Compound  Space group  Functional  Hole effective mass (harmonic mean over directions) [m_0]
Mg2Hg2STe3  Pmm2  PBEsol  0.150